Simulation summary

Zr$_3$SnTe$_8$ (P6$_3$mc, no. 186), neutral point defect Sn$_\text{i}$, 24-atom cell / LDA / density of electronic states g(E) within roughly 0.4 eV on either side of the Fermi level 0.365 states/eV per atom
molybdenum mononitride (P6$_3$/mmc, no. 194), point defect Sr$_\text{Mo}$ (site 1 of 2), 1 in 16 / GGA-PBEsol / density of electronic states g(E) within roughly 0.4 eV on either side of the Fermi level 0.389 states/eV per atom
Co2ZnB (P2_1/m, monoclinic) / r²SCAN / density of electronic states g(E) within roughly 0.4 eV on either side of the Fermi level 0.694 states/eV per atom
LaAl$_3$Si (I4mm, no. 107) / r2SCAN+rVV10 / density of electronic states g(E) within roughly 0.4 eV on either side of the Fermi level 0.423 states/eV per atom
Ti$_4$Co$_7$Ge$_6$ (Im-3m, no. 229), point defect Ga$_\text{Co}$ (6-fold site), 1 in 14 / LDA / density of electronic states g(E) within roughly 0.4 eV on either side of the Fermi level 0.914 states/eV per atom
Sc$_2$ZnAl$_3$ (R-3m, no. 166) / LDA / density of electronic states g(E) within roughly 0.4 eV on either side of the Fermi level 0.702 states/eV per atom
ordered Ti$_5$Ge$_{1.5}$Si$_{1.5}$ (P-62m, no. 189) / r²SCAN / density of electronic states g(E) within roughly 0.4 eV on either side of the Fermi level 0.652 states/eV per atom
dizirconium carbide (C2/m, no. 12), point defect S$_\text{C}$, 1 in 12 / HSE06 / density of electronic states g(E) within roughly 0.4 eV on either side of the Fermi level 0.485 states/eV per atom